With r²SCAN, we obtain for NaLiO (space group I4/mmm, #139) (remark: doubtful: it includes the strain energy of another functional's geometry) an energy relative to the F-43m structure of -2.63 meV/atom. With rigid-ion Morse (force field), we obtain for TiSiO4 (space group Cmcm) an energy relative to the F-43m structure of 30.59 meV/atom. With r²SCAN, we obtain for InBi (space group Pmmn, #59) (remark: doubtful) an energy relative to the F-43m structure of 79.31 meV/atom. Calculations on InAlSb2 (space group R3m) with PET-MAD-S 1.6+D3(BJ) (machine-learned potential) yield an energy relative to the F-43m structure of 0.01 meV/atom.